LAK with a full core hole on r²SCAN geometries predicts that an O atom (neighbours Zn at 1.89 Å (which has 4 O), Zn at 1.89 Å (4 O), In at 2.02 Å (5 O)) in amorphous In-Ga-Zn oxide (In:Ga:Zn = 1:3:6) (defect-free, quenched sample 7, 1 eV broadening, energy scale calibrated to ZnO's measured peak) (remark: such values missed their lab check; a learned potential made the glass) has an O K-edge XANES onset energy at σ = 0.25 Mb of 531.55 eV, a center of gravity of the O K-edge absorption from 528 to 548 eV of 538.42 eV, a position of the 1st of 2 absorption peaks at the O K edge of 536.6 eV and an O K-edge absorption peak energy (2nd of 2 peaks) of 540.0 eV.
LAK with a full core hole on r²SCAN geometries predicts that an O atom (neighbours Zn at 1.92 Å (which has 4 O), Zn at 1.98 Å (4 O), In at 2.18 Å (6 O), In at 2.20 Å (6 O)) in In-Zn-O in the amorphous phase (In:Zn at. ratio 1:5) (melt-quench model no. 1, without defects, 1 eV smearing, energy calibration from the experimental ZnO peak position) (remark: such values missed their lab check; a learned potential made the glass) has an O K-edge XANES onset energy at σ = 0.25 Mb of 531.76 eV, a center of gravity of the O K-edge absorption from 528 to 548 eV of 538.47 eV, a position of the 1st of 2 absorption peaks at the O K edge of 534.5 eV and an O K-edge absorption peak energy (2nd of 2 peaks) of 538.0 eV.